Calculated properties

Formula & Symmetry & System & Functional & Remark & Result \\
\hline
cubic GaNaCs$_2$Br$_6$ & Fm-3m, no. 225 & - & PBEsol & - & VRH Poisson's ratio 0.268; speed of sound (longitudinal, polycrystalline) 2.764 km/s; v$_t$ (polycrystal) 1.556 km/s; Debye temperature derived from elastic moduli 162.4 K \\
tetragonal CO$_2$ & P4$_2$/mnm, no. 136 & - & HSE06 & doubtful: it includes the strain energy of another functional's geometry & ΔH$_f$ -1.33 eV/atom \\
cubic VTa$_3$C$_4$ & Pm-3m, no. 221 & - & MS2 & - & volume per atom 10.6 Å3/atom \\
monoclinic ordered MgPt$_2$Al$_{0.5}$Ga$_{1.5}$ & C2, no. 5 & - & PBEsol & - & theoretical band gap 0.00 eV \\
tetragonal ordered Ba$_2$Ir$_2$GaSi$_{0.5}$Ge$_{0.5}$ & I4mm, no. 107 & - & PET-OMat-S (machine-learned potential) & - & Voigt–Reuss–Hill shear modulus 33.12 GPa; modulus of elasticity (Hill average) 80.98 GPa; second-order elastic constant C$_{11}$ 120.7 GPa; second-order elastic constant C$_{12}$ 30.66 GPa; second-order elastic constant C$_{13}$ 25.51 GPa; second-order elastic constant C$_{33}$ 59.38 GPa \\
cubic PtRhV$_4$ & F-43m, no. 216 & (001) plane strained biaxially by +2.4% & PET-OMAD-S (machine-learned potential) & - & strain energy 14.29 meV per atom; mean in-plane stress (negative in compression) 7.038 GPa \\
orthorhombic LiK$_2$As & Cmcm, no. 63 & - & r²SCAN & - & volume per atom 30.3 Å3/atom \\
ZnV2O4 & I41/amd & +3% biaxial strain in the (100) plane, other dimensions held & HSE06 & - & magnetic moment per atom 0.00 μ_B/atom \\
Fe6Co & R-3m & - & r²SCAN & - & second-order elastic constant C$_{13}$ 104.3 GPa; second-order elastic constant C$_{33}$ 360.3 GPa; second-order elastic constant C$_{44}$ 69.58 GPa; maximum atom-resolved spin moment 2.876 μB; orbital moment m$_{orb}$ of the most strongly magnetic element 0.043 μB; VRH Poisson's ratio 0.325 \\
tetragonal In$_2$Y$_2$La$_2$O & I4/mmm, no. 139 & - & PBEsol & - & volume per atom 26.4 Å3/atom \\
tetragonal PdMnLaSb$_2$ & P4/nmm, no. 129 & - & LDA & - & magnetic moment per atom 0.64 μ_B/atom \\
monoclinic VHf$_2$S$_2$Se$_4$ & Cm, no. 8 & - & HSE06+D3(BJ) & - & theoretical band gap 0.00 eV \\